ordered Sn0.25Ge0.125Si0.625 [No. 35] by SevenNet-0 (machine-learned potential) (remark: without LO-TO splitting) -> highest optical phonon frequency at Γ 416 1/cm
Ta-Pd-Al compound TaPd6Al [No. 123], uniaxial strain ∥ [001]: +2% by SG4 -> near-Fermi-level density of states (DOS, window half-width ≈ 0.2 eV) 0.116 states/eV per atom, strain energy per atom 3.651 meV atom⁻¹, applied uniaxial stress (σ > 0 for tension) 4.085 GPa
iron cobalt silicide (Fe5Co4Si3) [No. 44] by HISS -> calculated energy gap 0.0 eV
Ti6C3N [No. 5], in the unit cell of Zr6C3N by r2SCAN -> mean nearest-neighbour distance 2.157 angstrom, average distance from the Ti site to its 4 nearest neighbors 2.277 angstrom
Cu2GeS3 [Imm2], +1% biaxial strain in the (001) plane by r2SCAN -> lattice parameter a 3.784 angstrom, lattice parameter b 11.21 angstrom, length of lattice vector c 5.212 angstrom, mass density 4.444 g/cm^3, mean nearest-neighbour distance 2.252 angstrom, shortest Cu–neighbor distance in the first coordination shell 2.276 angstrom; vs lab value: unstrained Cu2GeS3 (cubic, F-43m): density 4.36 g/cm³ (X-ray density, X-ray diffraction)
Sb6CrP2O16 [C2] by r2SCAN -> calculated k-mesh bandgap (can be wider than the actual bandgap, values under 0.1 eV given as 0) 0.00 eV
Mo-Au compound MoAu5 [No. 10] by EAM (force field) -> bulk modulus K 157 GPa
InSnP [I4mm] by PET-OMat-S (machine-learned potential) (remark: without LO-TO splitting) -> highest optical phonon frequency at Γ 148 1/cm